padmaite (BiPdSe), neutral antisite palladium on the selenium sublattice (PdSe), 24-atom supercell, elemental reference states
functional: MACE-MPA-0 (machine-learned potential)
formation enthalpy: 1.18 eV

Cd2STe (space group Pmc21, No. 26), (010) slab, 22.5-Å-thick slab
functional: r2SCAN+D3(BJ)
theoretical energy band gap: 1.04 eV

NbPtGe (space group Pnma)
functional: r2SCAN
formation energy from the elements: -0.59 eV/atom

WNiO4 (space group P2/c, No. 13), (010) slab, 5.6-Å-thick slab
functional: r2SCAN
remark: not the ground state
total magnetic moment per atom: 0.33 μB/atom

Ru3Ir (space group P-6m2), (11-20) surface, 5.4 Å film
functional: HSE06
density of electronic states g(E) within roughly 0.2 eV on either side of the Fermi level: 0.983 states/eV per atom

Mg5La2Y (space group I4/mmm), (110) surface, 5.2 Å film
functional: r2SCAN
density of electronic states g(E) within roughly 0.2 eV on either side of the Fermi level: 0.762 states/eV per atom

Ba3SrHf2Se8 (space group Pm)
functional: BEEF-vdW
average electron effective mass: 0.66 mₑ

Co2Hf (space group Fd-3m, No. 227), neutral cobalt vacancy (VCo), 24 atoms per supercell
functional: optB88-vdW
density of electronic states g(E) within roughly 0.4 eV on either side of the Fermi level: 1.322 states/eV per atom
spin polarization near the Fermi level: -11.50 %
total spin magnetic moment of the cell: 3.569 μ_B
maximum local spin moment: 0.303 μ_B

CeSiO4 (space group I41/amd, No. 141), (110) slab, 4.9-Å-thick slab
functional: r2SCAN
E_vac − E_CBM: 5.85 eV

AlGaAsSb (space group Cm, No. 8), (010) slab, 5.3-Å-thick slab
functional: HSE06
density of electronic states g(E) within roughly 0.2 eV on either side of the Fermi level: 0.259 states/eV per atom

AlZnIr2, (110)-oriented slab, ~13 Å thick, outermost Ir replaced by Cu
functional: HISS
remark: doubtful
density of electronic states g(E) within roughly 0.2 eV on either side of the Fermi level: 0.265 states/eV per atom

CuPdBr6 (space group C2/m, No. 12), nanosheet, 1-layer
functional: rVV10
formation energy from the elements: -0.40 eV/atom

Ru2La2CGe2 (space group C2/m, No. 12), substitutional yttrium on the lanthanum site (YLa), on 1 of 8 sublattice sites
functional: PBEsol
density of electronic states g(E) within roughly 0.4 eV on either side of the Fermi level: 0.506 states/eV per atom

Au2Ag7Sn3 (space group Amm2), Al substituting for Sn (next to 6 Ag and 6 Sn), 1 in 9
functional: r2SCAN
length of lattice vector a: 9.585 Å
unit-cell parameter b: 3.038 Å
c-axis lattice parameter: 15.82 Å
average distance from the dopant site to its 12 nearest neighbors: 3.001 Å
volume change per atom: -1.577 %

TiZrS2Se2 (space group P2/m, No. 10)
functional: LDA
atomic volume: 20.6 A^3/atom

K2Ag2GeSe4 (space group Fddd), (010) surface, 10.2 Å film
functional: PBEsol
ionization potential: 5.09 eV

MnFeCo2 (space group I-4m2)
functional: r2SCAN
density of electronic states g(E) within roughly 0.4 eV on either side of the Fermi level: 0.939 states/eV per atom
spin polarization near the Fermi level: -48.76 %
maximum local spin moment: 3.244 μ_B

Ni4Cu4Ru (space group I4/mmm, No. 139)
functional: PBEsol
formation energy from the elements: 0.14 eV/atom

HfTiCu, (110) film, about 11 Å thick, with Au for the outermost Cu
functional: PBEsol
work function Φ: 4.17 eV

Zn2Ca2SiGe (space group P-6m2, No. 187), (11-20) slab, 6.3-Å-thick slab
functional: HSEsol
remark: doubtful: it includes the strain energy of another functional's geometry
surface energy γ: 1.29 J/m^2

RhCr (space group P4/mmm, No. 123), (110) slab, 7.4-Å-thick slab
functional: LDA
remark: doubtful
density of electronic states g(E) within roughly 0.2 eV on either side of the Fermi level: 1.558 states/eV per atom
spin polarization near the Fermi level: 2.59 %
maximum local spin moment: 2.830 μ_B

Sn3WS5Se3 (space group Cm, No. 8), substitutional bismuth on the sulfur site (BiS) (site 1 of 3), on 1 of 10 sublattice sites
functional: r2SCAN
energy of substitution: 0.90 eV

CaZn2Sn2 (space group P4/nmm), neutral Zn vacancy (5-fold site), 30-atom cell
functional: vdW-DF2
density of electronic states g(E) within roughly 0.4 eV on either side of the Fermi level: 0.295 states/eV per atom

In6Pt4Ba (space group I-42m, No. 121), (001) slab, 10.0-Å-thick slab
functional: r2SCAN+SOC
surface energy γ: 1.06 J/m^2

La4Cu4S7O (space group R3m)
functional: GW (G0W0@r2SCAN)
theoretical energy band gap: 2.42 eV

Nb6CN2 (space group P-31m, No. 162), (10-10) slab, 18.4-Å-thick slab
functional: PBEsol
theoretical energy band gap: 0.00 eV

RhWNb6 (space group I4/mmm, No. 139), neutral niobium vacancy (VNb) (8-fold site), 32-atom supercell, elemental reference states
functional: r2SCAN+SOC
remark: doubtful: it includes the strain energy of another functional's geometry
formation enthalpy: 3.30 eV

PbInBa2P (space group P21/m, No. 11)
functional: PBEsol
formation energy from the elements: -0.71 eV/atom

Nb2TiN3 (space group P-6m2, No. 187), substitutional phosphorus on the nitrogen site (PN) (next to 6 Nb), on 1 of 12 sublattice sites
functional: r2SCAN+D3(BJ)-ATM+SOC
density of electronic states g(E) within roughly 0.4 eV on either side of the Fermi level: 0.413 states/eV per atom

GaAl2As3 (space group P3m1), (11-20) surface, 8.0 Å film
functional: PBEsol+D3(BJ)
ionization potential: 5.26 eV

In5PAs4 (space group I4/mmm, No. 139)
functional: HSE06
density of electronic states g(E) within roughly 0.2 eV on either side of the Fermi level: 0.453 states/eV per atom

Cd2Ba (space group Imma, No. 74), substitutional rubidium on the barium site (RbBa), on 1 of 8 sublattice sites
functional: r2SCAN+SOC
density of electronic states g(E) within roughly 0.4 eV on either side of the Fermi level: 0.714 states/eV per atom